Calculated properties

When the (001) face of magnesium silver fluoride (MgAgF4) in P21/c (10.8 Å thick film) is calculated with r2SCAN+SOC, the DOS near EF (about ±0.2 eV) is 0.663 states/eV per atom. When Sr3CaRh2Ag2N2 in Fmmm is calculated with MACE-MPA-0 (machine-learned potential), the polycrystalline shear modulus in the Voigt-Reuss-Hill approximation is 27.76 GPa, the Young's modulus (Voigt–Reuss–Hill average) is 70.53 GPa, the maximum phonon frequency at Γ (simulation cell) is 579.6 1/cm, the mixing energy relative to Ca2RhAgN and Sr2RhAgN in the P4/mmm structure is 11.56 meV per atom, the ν_VRH is 0.271 and the longitudinal sound speed in the polycrystalline material is 3.950 km s⁻¹. We ran rVV10 on a sheet of indium(II) sulfide in R-3m (4 layers thick) and found that its cleavage energy Ecl is 0.33 J m-2. When a neutral O vacancy in Sr2GaTaO6 in Fm-3m (40-atom cell, from the pure elements) is calculated with vdW-DF2 (remark: doubtful: it includes the strain energy of another functional's geometry), the formation energy E_f is 5.19 eV. We ran MACE-MPA-0+D3(BJ) (machine-learned potential) on a neutral As-on-P antisite defect (AsP) (site 2 of 4) in Ga7P4As3 in Cm (42-atom supercell, referenced to the pure elements) and found that its formation energy E_f is 0.14 eV. When the (010) surface of LaAuS2 in C2/m (9.2 Å film) is calculated with HSE03, the valence band maximum below the vacuum level is 5.66 eV. When a neutral Sb vacancy in AuSn3Sb2 in I4/mmm (30-atom cell, from the pure elements) is calculated with DFT (PBEsol), the formation energy E_f is 0.55 eV. When intermetallic Mg2La3Ga9 in C2/m is calculated with TM, the DOS near EF (about ±0.4 eV) is 0.374 states/eV per atom. When Ta substituting for Ge in MgGeAs2 in I-42d (1 in 8) is calculated with DFT (PBEsol), the total spin moment per cell is 0.973 μB and the maximum atom-resolved spin moment is 0.369 μB. When La2IrGe3 in P6/mmm is calculated with DFT (PBEsol), the DOS near EF (about ±0.4 eV) is 0.437 states/eV per atom. We ran EAM (force field) on intermetallic Zr3Ni in Cmcm (remark: doubtful: it relaxed to a cell whose proportions differ from the given one's by over 8%) and found that its polycrystalline shear modulus in the Voigt-Reuss-Hill approximation is 36.97 GPa, its Young's modulus (Voigt–Reuss–Hill average) is 99.92 GPa, its ν_VRH is 0.351, its longitudinal sound speed in the polycrystalline material is 4.746 km s⁻¹, its speed of sound (shear waves, polycrystal) is 2.272 km s⁻¹ and its ΘD (elastic) is 283.7 K. We ran r2SCAN meta-GGA on intermetallic LaCo2Ga5 (100) in Immm (6.0 Å thick film) and found that its work function φ is 4.18 eV. We ran DFT (PBEsol) on substitutional Pd on the Mn site (PdMn) in intermetallic PtMn in P4/mmm (1 out of 16) (remark: not the ground state) and found that its DOS near EF (about ±0.4 eV) is 0.708 states/eV per atom, its spin polarization near the Fermi level is 19.18 %, its total spin moment per cell is 63.54 μB and its maximum atom-resolved spin moment is 3.800 μB. We ran DFT (PBEsol) on the (100) face of francium gold bromide (Fr5AuBr4) in I4/mmm (10.3 Å thick film) and found that its electron affinity (EA) is 1.83 eV. We ran optB88-vdW on substitutional Hf on the Y site (HfY) in yttrium pentaphosphide in P21/m (1 out of 6) (remark: doubtful: it includes the strain energy of another functional's geometry) and found that its substitutional energy is 1.49 eV. We ran DFT (PBEsol) on the neutral Ni vacancy (VNi) in intermetallic NiAl5 in I4/mcm (Ni-rich limit, 48-atom supercell) and found that its formation energy E_f is 2.76 eV.